First-principles data

cubic Cs₂ZrI₆ / DFT (PBEsol) / frequency of the lowest Γ-point optical mode (negative values denote imaginary frequencies): 13.60 cm^-1
ThCr2Si2-type LaNi₂As₂ / HSEsol / frequency of the lowest Γ-point optical mode (negative values denote imaginary frequencies): 47.67 cm^-1
PtCoZnGa (space group F-43m) / MACE-MPA-0 (machine-learned potential) (remark: not the ground state) / frequency of the lowest Γ-point optical mode (negative values denote imaginary frequencies): 145.0 cm^-1
Re₂GaC (space group P6₃/mmc) / PET-OMat-S (machine-learned potential) / frequency of the lowest Γ-point optical mode (negative values denote imaginary frequencies): 19.14 cm^-1